| compound | space group | system | method | remark | result |
|---|---|---|---|---|---|
| perovskite SrZrO3 with 1 Al_Zr and 1 Ta_Zr substitutions in 8 formula units | - | most stable configuration found, fully relaxed, P-1 symmetry, pseudocubic a ≤ b ≤ c | LDA | the same calculation in r2SCAN+rVV10 missed its lab check | soft-mode frequency (E ∥ a) 58 1/cm; soft phonon frequency for polarization along b 58 1/cm; frequency of the soft mode polarized along c 58 1/cm; proportion of the ionic dielectric response along a arising from the soft phonon 0.22; fractional soft-mode contribution to ε_ion along b 0.45; fraction of the c-axis ionic permittivity due to the soft mode 0.25 |
| β-Si3N4 | - | silicon–aluminum complex (Si_N–Al_Si), 3-fold Si-coordinated N site, mean distance 1.73 Å, total magnetic moment 1 μB for q = +1 and 0 μB for q = 0 | HISS | one charge is never the lowest (negative U); the pair isn't bound at some charges; such values missed their lab check | PL FWHM (0 K, electron capture, initial charge +1) 0.63 eV; luminescence band width at 0 K for capture of a hole by the defect with charge 0 0.57 eV |
| intermediate (INT) between the reactants VOCl3 + BCl3 and the addition product V(BCl2O)Cl4 in the gas phase | - | S = 0, new bonds formed and old bonds not yet broken | PBE0-D3(BJ)//ωB97X-D3(BJ) | not checked against measurements | H − H(separated reactants) at 298 K 47.3 kJ mol⁻¹ |
| AlH(CH3)2* → Al(CH3)2* + H* on Br-precovered, Al-terminated Al3Ta(110) (7.2 Br/nm²) | - | supercell area of 1.4 nm² | harmonic transition-state theory on RPBE//rev-vdW-DF2 | the layer has a lower arrangement that the search missed; the barrier may be too high, as the path starts above the reactants' lowest state; the saddle has no imaginary mode on a rigid slab; the surface itself rearranges; counts from the reactant's rearranged layer; the top may be too high, as its layer is in a higher form than the reactant's; may include a further rebuilding of the surface; any barrier to entering the layer is left out | log10 of the reactive uptake coefficient at 300 °C, excluding site blocking by the layer -16.5 |
| O vacancy with added H and F near the interface of SiO2 on the polar faces of 4H-SiC | - | 0.9 Å into a-SiO2 from interface 1, SiO2/4H-SiC(0001) (Si face) | r2SCAN | one site in one model; a metastable level in HSE06; the same calculation in HSE06 missed its lab check | position of the +2/+1 charge transition level relative to the valence-band maximum of 4H-SiC 1.86 eV |
| 4H-SiC | P63mc | B on Si's site next to a vacancy of Si, in its lowest form at each charge | HSE06 | the spin is unsure; the pair may not be bound; not checked against measurements | (-/2-) charge transition level above the VBM 1.77 eV; pressure coefficient of the energy separation from the VBM up to the (-1/-2) level -4 meV/GPa; pressure coefficient of the depth of the (-1/-2) charge transition level below the conduction band edge 6 meV/GPa |
| diamond(001)-(2×1):H | - | neutral As atom on C's site, 1.01 nm² supercell | RPBE//r²SCAN+rVV10 | r2SCAN+rVV10 missed its lab check; a carrier lies partly on the slab's underside; its electronic state is in doubt; may include the trapping of the dopant's carrier | segregation energy from layer 9 to layer 3 (between dimer rows), negative if favorable -2.13 eV; layer-9-to-layer-3 segregation energy, beneath-dimer-row position, negative values favour segregation 0.19 eV; E(layer 4, between dimer rows) − E(layer 9) -1.25 eV; fourth-layer segregation energy under a dimer row, referenced to the ninth layer, negative if favourable 0.66 eV; segregation energy from layer 9 to layer 6, negative if favorable -0.05 eV |
| dissociation of adsorbed HCOOH into adsorbed COOH and H on O-precovered Ru(0001) (9.8 O atoms per nm²) | - | supercell area of 1.02 nm² | harmonic transition-state theory on rev-vdW-DF2 | this method missed its lab check on clean surfaces' barriers; the barrier may be too high, as the path starts above the reactants' lowest state; any barrier to entering the layer is left out | log10 of the reactive uptake coefficient at 300 °C, excluding site blocking by the layer -5.6 |
| non-crystalline SiO2 with free OH at an areal density of 1.4 nm⁻² | - | etch step (*O)3Si(OH) + H2O(g) + H2O(g) → (*O)2Si(OH)2 + *OH + H2O(g) (H2O breaking the Si-O back bond, with a second H2O as the proton's relay), scission of the 1.66 Å bond at the Si with starting Si-O bonds of 1.62, 1.63, 1.65 and 1.66 Å, in-plane cell area 1.45 nm² | HSE06-D3(BJ)//r²SCAN+rVV10 | not checked against measurements; one patch of a glass that a learned potential made; one site of one small amorphous model; the surface is metastable, as it has a lower form | simultaneous adsorption energy of both reactant molecules (below zero when bound) -1.32 eV; ΔE (separated reactants → separated products) -1.72 eV; relative energy of the adsorbed product state (separated reactants = 0) -2.18 eV; E_des of the gaseous product 0.46 eV |
| pristine (111) facet of Pt | - | ordered monolayer of C6H6O (R-OH → RO* + ½ H2, R = phenyl), areal density 3.75 nm⁻², 1-molecule supercell | optB88-vdW on rev-vdW-DF2 geometries | not checked against measurements | per-molecule reaction energy ΔE_r (from the uncoated surface and gaseous reactant, ΔE_r < 0 favorable) -0.45 eV |
| polar o-ZrO2 co-doped on the cation sublattice with Mg (6.25%) and Nb (12.5%) | - | stress-free boundary conditions, one quasirandom Zr26Nb4Mg2O64 simulation cell, whole-cell polarization switching that swaps polar and spacer layers | HSE06 on r²SCAN+rVV10 geometries | the band's highest image may be no saddle; another path to the same state is lower | calculated bandgap (at the transition state) 4.9 eV |
| Zn2SnO4 (P4122) with Al on 12.5% of the Zn sites (3.1×10²¹ cm⁻³) | - | periodic array of neutral dopants, site beside 6 O, at the undoped r2SCAN lattice, no spin-orbit coupling | r2SCAN | not checked against measurements | doped-to-undoped band velocity ratio at the Fermi surface, corrected for supercell band folding 0.95; spectral weight of the unfolded band at the Fermi surface 96 %; relative Al weight in the band's Fermi-surface states 0.9 %; replaced-atom character of the undoped band at the Fermi surface 1.9 % |
| bare monoclinic ZrO2(-111) | - | reaction Zr(NMe2)4 → Zr(NMe2)3* + NMe2* (dissociative adsorption), cell area 1.33 nm² | r²SCAN+rVV10 | other bonds change too | zero-point correction to the energy of reaction, from isolated reactants to the product -0.02 eV |
| HfO2 | Pca21 | Si on Hf's site next to Si on Hf's site, charge -1, spin 1/2, about C1 symmetry, nucleus: O with 1 Si at 1.65 Å and 2 Hf at 2.19 to 2.21 Å, 1.65 Å from the atom with the most spin | HSE06 | this charge is never the stable one; the electron may be partly the host's own | oxygen-17 hyperfine interaction tensor eigenvalue closest to zero -58.7 MHz; ¹⁷O HFC principal value A_ii (second largest in magnitude) -59.9 MHz; ¹⁷O principal hyperfine coupling constant (largest in magnitude) -95.3 MHz; core contribution to the ¹⁷O Fermi contact term 8.50 MHz |
| fragmentation of adsorbed Si2H6 into adsorbed SiH3SiH2 and one hydrogen adatom on the Si-terminated (112) face of tetragonal WSi2 with silicon predeposited at an areal density of 9.6 atoms/nm² | - | supercell area of 1.24 nm² | harmonic transition-state theory on r²SCAN+rVV10//rev-vdW-DF2 | the same calculation in rev-vdW-DF2 missed its lab check on clean surfaces' barriers; the surface itself rearranges | decadic logarithm of the forward rate coefficient in s⁻¹ at 200 °C 9.4; decadic logarithm of the forward rate coefficient in s⁻¹ at 300 °C 9.8; decadic logarithm of the forward rate coefficient in s⁻¹ at 400 °C 10.0; log10 of the site-normalized backward rate constant in s⁻¹ at unit coverages, 300 °C 1.0; common logarithm of the reaction probability per molecule striking the surface from the gas at 300 °C -0.1 |
| reaction Al(iPr-amd)I* → AlI* + iPr-amd* on Al-terminated NiAl(100) | - | iPr-amd: N,N'-diisopropylacetamidinate | optB88-vdW//rev-vdW-DF2 | this method puts whole depositions too far uphill | energy change of the surface reaction, each species adsorbed on its own -0.36 eV |
| zinc-blende ZnS | F-43m, No. 216 | interstitial chlorine, minimum-energy geometry along the jump path | r2SCAN | a rival form or path lies close; not checked against measurements | lowest eigenvalue of the elastic dipole tensor in charge state +1, with the Fermi level at the VBM (positive for lattice expansion) 10.4 eV; middle principal elastic dipole moment at charge +1, Fermi level at VBM (sign convention: positive expands the crystal) 13.7 eV; maximum eigenvalue of the elastic dipole tensor P_ij for q = +1 and E_F = E_VBM (positive = expansive) 20.3 eV |
| gaseous PH(NH2) | - | name: amidohydridophosphorus | binary-encounter-Bethe (BEB) theory on Hartree-Fock orbitals with an ωB97M-V threshold | this method missed its lab check; a structure keeps a stray imaginary mode | maximum total ionisation cross section by electron impact 6.79 Å² |
| the reaction SiHCl3* → SiHCl2* + Cl* on Si-terminated NiSi2(111) precovered with 8.7 Cl per nm² | - | 1.15 nm² cell | harmonic transition-state theory on optB88-vdW//rev-vdW-DF2 | the same calculation in rev-vdW-DF2 missed its lab check on clean surfaces' barriers; the barrier may be too high, as the path starts above the reactants' lowest state; the surface itself rearranges; the layer rearranges into a higher form than its reference, and a lower one may exist | log10 of the reactive uptake coefficient at 300 °C, excluding site blocking by the layer -26.2 |
| hydroxylated h-La2O3(0001) with 10.0 OH nm⁻² | - | surface O atom (bonded to H and 2 La, and to Al of the adsorbate; donating an H bond to O; 0.2 Å above the adsorbate-free surface's top heavy atom) beside the adsorbed product of the step O-H* + AlEt3 → O-AlEt2* + C2H6, at a coverage of 0.83/nm² | r²SCAN on r²SCAN+rVV10 geometries | one of several forms of this termination; the surface is metastable, as it has a lower form; the product may have lower forms | Bader effective charge of oxygen in the ground state -1.51 e |
| parallel bilayer of Bi2SeTe2 with its upper layer shifted 7/12 of the cell's long diagonal from AbCaB BcAbC stacking | - | sites lettered from the bottom, anions in capitals, AbCaB CaBcA is at 1/3 | r²SCAN+rVV10 | not checked against measurements | energy relative to AbCaB CaBcA stacking 26.50 meV per unit cell; interlayer separation measured between the facing planes of atoms 3.328 Å |
| single W adatom on Pt-substituted Cu(100) (Pt in 1/4 of the top layer) | - | - | r²SCAN+rVV10 | a lower site may have been missed; the adatom is metastable, as it's lower once it enters or rearranges the surface; functionals disagree on its spin; the added element's arrangement is assumed | minimum adatom–Pt distance in the ground-state adsorption geometry 2.42 Å; adatom z coordinate at its ground-state site, with the clean surface's topmost atom at z = 0 1.67 Å; Bader charge at the lowest-energy site 0.50 e; abs(m_s) of the adatom from Hirshfeld partitioning, lowest-energy adsorption site 2.63 μ_B |
| Sn–O bond cleavage in Sn(OH)2F-OSn(OH)3 (a cluster model of SnO2) by H3PO4 in aqueous solution | - | explicit solvation by 3 further H2O, 1 mol dm⁻³ etchant, mechanism in which the metal first coordinates the new ligand | ωB97M-V/C-PCM//B3LYP-D4 | this method missed its lab check; rough, as its top isn't a saddle; the metal has fewer neighbors than in many solids, so may react far more easily than its film; the metal may hold too few waters; ωB97M-V's barriers on metals are below measured ones; forms with a further bridge, which can be much lower, were left out | activation free energy at 25 °C (largest rise from the reactants or any earlier minimum) 76.6 kJ mol⁻¹; decadic logarithm of the Eyring–Polanyi rate per bond in s⁻¹ at 25 °C with etchant at 1 mol dm⁻³ -0.6 |
| CF2C(O)O adsorbed on Rh(100) | - | - | RPBE//rev-vdW-DF2 | the same calculation in rev-vdW-DF2 missed its lab check | ΔE_f [H2O(g)/CH4(g)/HF(g)/H2(g) reference] 5.25 eV |
| amorphous indium gallium zinc oxide with an atomic ratio of In:Ga:Zn = 5:1:6 | - | O atom (neighbours Zn at 1.91 Å (which has 3 O), Ga at 2.00 Å (5 O), In at 2.20 Å (7 O), In at 2.55 Å (5 O); 2.71 Å from the defect) at an O vacancy with one H 2.5 Å away (charge -1; as H on metal; the missing O was bonded to 3 In; the metals nearest to the vacant site are In at 1.9 Å, In at 2.2 Å, In at 2.4 Å, In at 2.5 Å and Ga at 3.6 Å) | LAK ΔSCF on r²SCAN geometries | not checked against measurements; a learned potential made the glass; it may ionize in a larger cell; metals trap two of the electrons, and in HSE06 such forms are almost never as stable as charge +1; includes a lasting rearrangement of the glass; without the cell's charged background, about 0.2 eV higher per unit of positive charge | O 1s binding energy relative to the average for oxygen in the defect-free film 0.06 eV |
| an O vacancy with added H near the interface of amorphous HfO2 on amorphous Al2O3 | - | 0.1 Å into the amorphous Al2O3 from interface 1 | HSE06 | one site in one model; the passivant doesn't stay bonded at the defect; the defect moves or rebonds away from this site; its depth differs with its charge | closest-neighbor bond length of the H atom, to O, charge state +3 0.992 Å; partial charge of the hydrogen atom from intrinsic atomic orbitals, charge state +3 0.39 e |
| cubic TiSrO3 | - | interstitial silver | HSE06 | a further charge may be stable; a lower state may be missing; this method missed its lab check | most positive stable charge state 3 e; lowest value of q among the stable charge states 0.00 e |
| hydrogenated amorphous silicon carbide (SiC:H) with 42% H (modelled as Si40C44H60) | - | reaction Si-CH3 + HBr → Si-Br + CH4 of one molecule with one Si-CH3 bond, at one 1.86 Å bond picked as typical, with the attacked Si bonded to 4 C, and the leaving C to 3 H and 1 Si at angles of 107°, 113° and 114° to the bond | r²SCAN+rVV10 | the glass is a bond-switching model | ZPVE contribution to the reactant-complex energy (w.r.t. the infinitely separated molecule and glass) 0.04 eV; ΔE_ZPE for the reaction of the free gas with the empty glass, with the by-product removed to the gas phase 0.08 eV |
| the transition state of the gas-phase ligand exchange SiH2Br2 + BH3 → SiH3Br + BH2Br | - | singlet path | ωB97X-D3(BJ) | - | length of the Si-Br bond being cleaved 2.46 Å; Mayer bond order of the breaking Si–Br bond 0.66; length of the B-H bond being cleaved 1.25 Å; Mayer bond order of the breaking B–H bond 0.61; incipient Si–H bond distance 1.80 Å; Mayer bond order between the bond-forming Si and H atoms 0.33 |
| the reaction Nb(CH3)3Cl2* → Nb(CH3)2Cl2* + CH3* on Si-terminated NbSi2(10-12) precovered with 7.8 Cl per nm² | - | 1.53 nm² cell | rev-vdW-DF2 | this method missed its lab check on clean surfaces' barriers; the surface itself rearranges; an adsorbed state may be short-lived; the layer has a lower arrangement that the search missed; DFT didn't follow the whole path | activation barrier relative to the adsorbed reactant 0.57 eV |
| amorphous In-Zn oxide (In:Zn = 1:5) | - | O atom (neighbours Zn at 2.02 Å (which has 3 O), Zn at 2.11 Å (4 O), In at 2.20 Å (5 O), In at 2.22 Å (5 O); 3.0 Å from the defect) at an O vacancy holding one H (charge +1; as H on metal; the missing O was bonded to 4 Zn; nearest metals Zn at 1.9 Å, Zn at 2.0 Å, Zn at 2.2 Å, Zn at 2.3 Å and Zn at 2.7 Å) | r2SCAN | not checked against measurements; a learned potential made the glass; without the cell's charged background, about 0.2 eV higher per unit of positive charge; with the core hole its sign may differ | initial-state contribution to the O 1s binding energy shift from the average over O atoms in the defect-free film 0.33 eV; initial-state contribution to the O 1s binding energy shift, referenced to the same atom with no defect present 0.42 eV |
| orthorhombic Hf0.5Zr0.5O2 between TiN(111) electrodes with 5.6 more O per nm² | - | Hf atom (bonded to 6 O at 2.05 to 2.37 Å and 1 N at 2.09 Å; bonded to the added N; 2.8 Å into the orthorhombic Hf0.5Zr0.5O2 from the electrode's outer plane that the polarization points towards) at interstitial N (1.5 Å outside the electrode's outer plane that the polarization points towards) in a stack | r2SCAN | one small model of the interface; the oxide has a head-to-head domain wall; includes a wider rearrangement of the stack | Bader atomic charge Q_B(Hf) in the electronic ground state 2.60 e; number of extra electrons on the core-ionised atom in bands within approximately 1 eV of the Fermi level 0.57 |